DFT results

crystal  space group  system  theory  DOS within ~0.4 eV of E_F [states/eV per atom]
ZrNb2N3  P-6m2  neutral nitrogen vacancy (site 1 of 3), 48-atom simulation cell  DFT-PBEsol  0.333
Sr2Rh4AgSn3  P-4m2  neutral Sn vacancy (4-fold site), 30-atom cell  HISS  0.267